Computed values

crystal	space group	system	theory	result
monoclinic ZrO₂	-	Te on the O site, charge 0, on the O site with 3 Zr at 2.05 to 2.16 Å, atom: Zr with 7 O at 2.04 to 2.37 Å and 1 Te at 3.37 Å, 3.4 Å from the defect	r2SCAN	net Bader charge on Zr in the ground state 2.65 e; change in Zr Bader charge relative to the perfect crystal -0.01 e
ZrHfO₄	Pc, monoclinic	Ga on the Hf site, polar orthorhombic, layer-by-layer Hf/Zr ordering on (001), defect charge -1	r2SCAN	Bader effective charge of an individual Zr atom at a distance of 3.3 Å from the defect center 2.67 e; average net Bader charge of 2 zirconium atoms at a distance of 3.4 Å from the defect centre 2.67 e; Bader effective charge of an individual Hf atom at a distance of 3.5 Å from the defect center 2.66 e; average net Bader charge of 2 zirconium atoms at a distance of 3.6 Å from the defect centre 2.67 e; Bader effective charge of an individual O atom at a distance of 3.6 Å from the defect center -1.32 e; Bader effective charge of an individual Hf atom at a distance of 3.7 Å from the defect center 2.66 e